According to r2SCAN, Sr3Pd7Si2 (R-3m) has a shortest Pd–Si distance of 2.39 Å, a nearest-neighbour spacing d(Pd–Pd) of 2.84 Å, a shortest Sr–Si distance of 3.31 Å and a shortest Sr–Pd distance of 3.35 Å.

At the r2SCAN+rVV10 level, WMo3Se2S6 (P-6m2) shows a shortest Mo–S distance of 2.41 Å, a shortest W–S distance of 2.41 Å and a shortest Mo–Se distance of 2.51 Å.

According to r2SCAN, tetragonal Sr3AlO4F (I4/mcm) has a shortest Al–O distance of 1.77 Å, a shortest Sr–O distance of 2.45 Å and a shortest Sr–F distance of 2.51 Å.

At the r2SCAN level, orthorhombic NaAm(CO3)2 (Pmc21) shows a shortest C–O distance of 1.28 Å, a shortest Na–O distance of 2.30 Å and a shortest Am–O distance of 2.46 Å.